Simulation summary

HSE06 hybrid DFT predicts that Ge on Ga's site with added H near the interface of amorphous Al2O3 on amorphous InGa3Zn2O8 (2.1 Å into the amorphous InGa3Zn2O8 from interface 1) (remark: one site in one model; this method missed its lab check) has an isotropic Ge-73 hyperfine coupling of the atom with the most spin (charge state +1) of -564.7 MHz.
transition-state theory on rev-vdW-DF2//r²SCAN+rVV10 gives the ligand transfer F* + AlCl(CH3)2 → CH3* + AlFCl(CH3), which hands CH3 to a top Al atom (originally bonded to 6 F) on α-AlF3(01-12) at its sixfold site (1.92 nm² cell) (remark: r2SCAN+rVV10 missed its lab check on barriers; a higher saddle may lie on the way; a lower path may exist; the barrier may be largely the molecule's release from another site; the products lie above the transition state; the saddle may be that of another motion) a log10 of the rate constant of crossing the barrier in s⁻¹ (from the adsorbed state, 150 °C) of -4.1, a log10 of the rate constant of crossing the barrier in s⁻¹ (from the adsorbed state, 250 °C) of -1.0 and a log10 of the rate constant of crossing the barrier in s⁻¹ (from the adsorbed state, 350 °C) of 1.1.
PBEsol on r²SCAN+rVV10 geometries gives a short-circuited Ru(0001)/Hf$_{0.5}$Zr$_{0.5}$O$_{2}$(111)/Ru(0001) capacitor with a polar Pca2_1 film (6 cation planes thick, ordered alloy, hcp Ru strained to fit the film, abrupt single-domain model, polarization counted from cubic fluorite, polarized from bottom to top, with one O vacancy just under cation plane 2 from the bottom (by its place in the cubic fluorite), on a site that is threefold in the bulk, one per 45 Å², neutral cell) (remark: not checked against measurements; the defect is spread over several sites) a vacancy formation energy (relative to O2 at 0 K, uncorrected) of 4.78 eV.
HISS predicts that a silicon dangling bond back-bonded to one oxygen and two germanium atoms near the interface of HfO$_{2}$/SiO$_{2}$ on Si$_{0.75}$Ge$_{0.25}$(001) biaxially strained to match silicon (0.4 Å into the Si0.75Ge0.25 from interface 4, the lower (001) face of Si0.75Ge0.25 against SiO2, total charge 0, reaction: Si• + H2 → Si-H + H) (remark: one path at one site in one model; the released atom ends up bonded, not free; the same calculation in HSE06 missed its lab check) has an energy of the initial state relative to the neutral dangling bond alone and H2 in the gas of -0.15 eV, an energy of the transition state relative to the neutral dangling bond alone and H2 in the gas of 0.84 eV and a reaction energy from separated reactants to separated products of 0.81 eV.
ωB97X-D3(BJ) gives gaseous MnCp(NH2)⁻ (quintet, anion of: amido(cyclopentadienyl)manganese) a Hirshfeld charge on the Mn atom of -0.01 e, a Hirshfeld charge on the cyclopentadienyl ligand of -0.58 e, a Hirshfeld charge on the amido ligand of -0.42 e, a Hirshfeld spin population on the Mn atom of 3.95, a Hirshfeld spin population on the cyclopentadienyl ligand of 0.04 and a Hirshfeld spin population on the amido ligand of 0.01.
HSE06-D3(BJ)//r²SCAN+rVV10 gives the reaction O-[C5H13O2Si]* + Hf(NMe2)4 → O-Hf(NMe2)3* + [C5H13O2Si]NMe2 (Hf(NMe2)4 = tetrakis(dimethylamido)hafnium) at a full inhibitor layer of trimethoxy(propyl)silane (bound by Si(nPr)(OMe)3 + H* → SiC5H13O2* + CH4O; 2.8 per nm²), less one molecule per cell, on non-crystalline SiO$_{2}$ with 4.1 surface OH groups per square nanometer (surface cell area 1.45 nm²) (remark: not checked against measurements; an unconfirmed saddle; one patch of a glass that a learned potential made; the slab has a lower form) a transition-state energy (relative to the separated reactants) of 1.46 eV and an activation barrier (from the adsorbed state) of 2.33 eV.
HSE06 on r²SCAN geometries predicts that an O atom (bonded to 3 In; 3.29 Å from the defect) at an O vacancy (charge +2; the missing O was bonded to 2 In, 1 Ga and 1 Zn; nearest metals Ga at 1.7 Å, Zn at 2.1 Å, In at 2.4 Å, In at 2.5 Å and In at 3.5 Å) in amorphous phase of In-Ga-Zn-O with 2:3:1 cation stoichiometry (remark: such values missed their lab check; a learned potential made the glass; includes a lasting rearrangement of the glass) has a quadrupole coupling C_Q of ¹⁷O of -4.82 MHz.
RPBE predicts that W (space group #229) (shear plane (123), shear direction [$\bar{1}$$\bar{1}$1], remaining stresses zero) (remark: the same calculation in r2SCAN missed its lab check) has an ideal shear strength (first peak of the true stress) of 16.7 GPa.